Simulation summary

- GeSi3 (P2/m, monoclinic), -2.4% biaxial strain parallel to (100): PBEsol average volume per atom 19.9 Å³ per atom
- SrPbY4O8 (Amm2, orthorhombic): MACE-MPA-0 (machine-learned potential) lowest zone-center optical phonon frequency (negative if imaginary) 21.91 cm-1
- InAuS3 (C2/c): HSE06@PBE calculated bandgap energy 1.30 eV
- Cd4HgS5 (Imm2, orthorhombic), (001) plane strained biaxially by +3%, remaining dimensions unchanged: PET-MAD-S 1.6+D3(BJ) (machine-learned potential) E(ε) − E(0) 16.90 meV/atom, average in-plane stress (σxx + σyy)/2 (tensile > 0) 3.372 GPa
- SbVC2, two-dimensional (2D) nanosheet, ε_biax = -1.2% in plane: HSE06 (remark: doubtful) EA 5.47 eV
- RbMg2AsSe (I-4m2, tetragonal): PBEsol cell length a 4.667 Å, cell parameter along the c axis 14.59 Å, ρ 3.008 g cm⁻³, average nearest-neighbor distance ⟨dNN⟩ 2.671 Å, shortest Rb nearest-neighbour distance 3.300 Å, longest Rb bond length in the first coordination shell 3.300 Å
- SiGe5N8 (Pm), +0.75% shear strain between [010] and [001]: PBEsol+D3(BJ) calculated minimum direct band gap 2.107 eV
- iron carbide (Fe3C) (Pnma, orthorhombic), -1.6% biaxial strain parallel to (001): revPBE magnetization M 1.36 μB per atom [experimental value: unstrained Fe3C (cementite, Pnma): saturation moment per atom = 1.2 μB (291 K, average per Fe atom at 18 C)]
- CaH2GeO4 (I-42d, tetragonal), under 6 GPa: r2SCAN cell length a 6.983 Å, cell parameter along the c axis 6.356 Å, ρ 3.830 g cm⁻³, average nearest-neighbor distance ⟨dNN⟩ 1.415 Å, ΔV/V -5.209 %
- In3GaS6 (R3, rhombohedral): MACE-MPA-0 (machine-learned potential) (remark: without LO-TO splitting) highest optical phonon frequency at Γ 317 cm-1
- Au4SnSb (R3, rhombohedral), under 4 GPa: PBE average volume per atom 20.4 Å³ per atom
- InGa2AlAs4 (Pm, monoclinic): PET-MAD-S 1.6 (machine-learned potential) average volume per atom 24.1 Å³ per atom